Task: estimate the r2SCAN+rVV10 result for the etch step (*Si)SiF3 → *SiF + SiF2(g) (SiF2 leaving; once the site has reacted with 2 F2) on Si(110), with one F on each top Si atom (1.25 nm² cell) (remark: may include the relief of strain in an etched pit).
Answer: dipole moment change Δμz per cell (z pointing out of the surface, after minus before the step, any volatile product removed) -0.01 e Å

Q: What does r2SCAN+rVV10 give for the etch step (*O)SiF3 + HF(g) → *OH + SiF4(g) (HF breaking the last Si-O back bond; once the site has reacted with 2 HF) on amorphous SiO2 surface bearing 1.4 free OH groups per square nanometer (initial d(Si-F) = 1.56, 1.57, 1.58 Å and d(Si-O) = 1.59 Å at the reacting Si, 1.59 Å bond broken, cell area 1.45 nm²) (remark: one patch of a glass that a learned potential made; one site of one small amorphous model; the surface is metastable, as it has a lower form)?
A: The dipole moment change Δμz per cell (z pointing out of the surface, after minus before the step, any volatile product removed) is 0.31 e Å.